Computed values

With rev-vdW-DF2, we obtain for AlH2F/Mo(110) (remark: some starts fell apart, so it may be short-lived) a shortest Al–Mo bond length between adsorbate and surface of 2.64 angstrom, a shortest H–Mo bond length between adsorbate and surface of 1.82 angstrom, an internal Al-F bond length of the adsorbate of 1.66 angstrom and a longest aluminum-hydrogen bond length in the adsorbate of 1.85 angstrom.